Computed values

diamond-cubic Si (Fd-3m) with 3.12% of its atoms replaced by In (1.5×10²¹ cm⁻³), periodic charge-neutral doping, pristine r2SCAN lattice constants, SOC not included; DFT-r2SCAN (remark: not checked against measurements); Fermi level below the valence band edge: 0.344 eV; Fermi level below the conduction band edge: 0.925 eV
gas-phase reaction AlH2(hfac) → Al(hfac) + H2, hfac: hexafluoroacetylacetonate; CCSD(T)//ωB97M-V (remark: the same calculation in ωB97M-V missed its lab check on main-group barriers); activation enthalpy at 298 K (one step): 313.2 kJ/mol
monoclinic HfO$_{2}$, Mg incorporated on the Hf sublattice, μ$_{tot}$(q = 0) = 0 μB, μ$_{tot}$(q = -1) = 1 μB; DFT-HSE06 (remark: one charge is never the lowest (negative U)); mass-weighted displacement ΔQ between the charge states (0/-1): 5.76 amu^½ Å; largest displacement of an atom between the charge states (0/-1): 0.84 Å
amorphous In-Ga-Zn oxide (In:Ga:Zn = 4:1:1), O atom (bonded to 2 In and 1 Ga; 2.95 Å from the defect) at interstitial H (charge -1; as a hydroxyl; nearest metals In at 2.3 Å, Zn at 2.4 Å, In at 2.6 Å, In at 2.7 Å and In at 3.4 Å); LAK on r2SCAN geometries (remark: such values missed their lab check; a learned potential made the glass; it may ionize in a larger cell; metals trap two of the electrons, and in HSE06 such forms are almost never as stable as charge +1; includes a lasting rearrangement of the glass); quadrupole coupling C_Q of ¹⁷O: 3.25 MHz
amorphous indium gallium zinc oxide with an atomic ratio of In:Ga:Zn = 1:1:2, O atom (of a hydroxyl; neighbours Zn at 2.01 Å (which has 4 O), Zn at 2.08 Å (5 O), In at 2.36 Å (6 O); H at 0.970 Å; 0.97 Å from the defect) at interstitial H (charge +1; as a hydroxyl; nearest metals Zn at 2.4 Å, Zn at 2.6 Å, Zn at 2.9 Å, In at 2.9 Å and In at 3.4 Å), 1 eV line broadening, absolute energy scale set by the measured peak of ZnO; r2SCAN with a full core hole (remark: such values missed their lab check; a learned potential made the glass); onset of the O K-edge absorption (where the cross-section reaches 0.25 Mb): 533.17 eV; centroid of the O K-edge absorption (over 528 to 548 eV): 539.29 eV; peak energy of the O K-edge absorption (1st of 3 peaks): 535.6 eV; peak energy of the O K-edge absorption (2nd of 3 peaks): 542.8 eV; peak energy of the O K-edge absorption (3rd of 3 peaks): 546.1 eV
4H-SiC (P63mc), interstitial H, 4H polytype, charge +1, no free-carrier scattering, averaged over directions; PBEsol (partly with r2SCAN force constants) + T-matrix and Boltzmann transport (remark: the same calculation in r2SCAN missed its lab check on dopants that give free carriers; the defect's scattering is probably a little low; rough, as an atom is too loosely held to be harmonic; rough, as it relaxed to another structure than r2SCAN's; that move may be an artifact of one k-point; rough, as its distortion may be an artifact of one k-point); lattice thermal conductivity at 300 K (1e17 defects/cm³): 425 W/(m K); lattice thermal conductivity at 300 K (1e18 defects/cm³): 422 W/(m K); lattice thermal conductivity at 300 K (1e19 defects/cm³): 396 W/(m K); lattice thermal conductivity at 300 K (1e20 defects/cm³): 292 W/(m K); lattice thermal conductivity at 300 K (1e21 defects/cm³): 159 W/(m K)
gas-phase reaction Sr(OiPr)2 → Sr(OH)(OiPr) + propene; ωB97M(2)//PBE0-D3(BJ) (remark: not checked against measurements); reaction enthalpy at 298 K: 62.9 kJ/mol
P adatom on free-standing monolayer 2H-MoSe$_{2}$; r2SCAN+rVV10; most stable charge with Fermi level in mid gap: 0.00 e